Calculated properties

Formula  System  Functional  Remark  Log10 of the rate of crossing the barrier in s⁻¹ (from the gas at 1 Torr, per free site, 25 °C)  Log10 of the rate of crossing the barrier in s⁻¹ (from the gas at 1 Torr, per free site, 250 °C)  Log10 of the rate of crossing the barrier in s⁻¹ (from the gas at 1 Torr, per free site, 600 °C)
(100) silicon with a 2×1 dimer reconstruction and every dimer atom singly Br-terminated  etch step (*Si)2(*SiBr)SiBr + HCl(g) → (*Si)2SiBrCl + *SiHBr (HCl breaking the Si-Si dimer bond), simulation box with 1.18 nm² in-plane area  transition-state theory on RPBE//r²SCAN+rVV10  r2SCAN+rVV10 missed its lab check on barriers  -43.3  -23.6  -13.0